MACE-MPA-0 (machine-learned potential) run on RuCuAl2 [Cmme], +4.5% shear deformation between [010] and [001] finished: energy relative to the unstrained cell = 7.638 meV/atom, shear stress = 4.026 GPa
PET-MAD-S 1.6 (machine-learned potential) run on TiNbN2 [C2/m], -0.75% uniaxial strain along [010] finished: energy relative to the unstrained cell = 0.575 meV/atom, uniaxial stress, positive in tension = -2.358 GPa
DFT-PBEsol run on Ba3ZrTi2O9 [P4mm], (001) in-plane biaxial strain of +2.25% finished: energy relative to the unstrained cell = 11.83 meV/atom, mean in-plane stress, positive in tension = 6.681 GPa
EAM (force field) run on WMo [Ama2], -0.8% biaxial strain in the (010) plane finished: energy relative to the unstrained cell = 3.083 meV/atom, mean in-plane stress, positive in tension = -3.729 GPa
PET-OMat-S (machine-learned potential) run on CoAuC2Se2 [Pc], -1.5% biaxial strain in the (001) plane finished: energy relative to the unstrained cell = 5.363 meV/atom, mean in-plane stress, positive in tension = -4.456 GPa
rev-vdW-DF2 run on Ge4SSeTe2 [Pm], +2.25% shear deformation between [100] and [010] finished: energy relative to the unstrained cell = 1.552 meV/atom, shear stress = 0.871 GPa
PET-OMat-S (machine-learned potential) run on IrMn [C2/m], (001) in-plane biaxial strain of -0.75% finished: energy relative to the unstrained cell = 0.875 meV/atom, mean in-plane stress, positive in tension = -0.497 GPa
rigid-ion Morse (force field) run on GeTi3O8 [P312], -4.5% uniaxial strain along [0001] (remark: doubtful) finished: energy relative to the unstrained cell = 15.83 meV/atom, uniaxial stress, positive in tension = -4.842 GPa
DFT-PBE run on Zr3GeO8 [Immm], +1% axial strain in the [010] direction finished: energy relative to the unstrained cell = 1.191 meV/atom, uniaxial stress, positive in tension = 3.437 GPa
DFT-PBE run on wurtzite magnesium telluride, (11-20) in-plane biaxial strain of +2.4% finished: energy relative to the unstrained cell = 6.572 meV/atom, mean in-plane stress, positive in tension = 1.299 GPa
DFT-PBEsol run on stishovite (silicon dioxide), under uniaxial strain of +2.4% in the [110] direction, other dimensions fixed finished: energy relative to the unstrained cell = 8.043 meV/atom, uniaxial stress, positive in tension = 13.09 GPa
EAM (force field) run on W2Mo3 [C2/m], +1% axial strain in the [001] direction finished: energy relative to the unstrained cell = 1.621 meV/atom, uniaxial stress, positive in tension = 3.244 GPa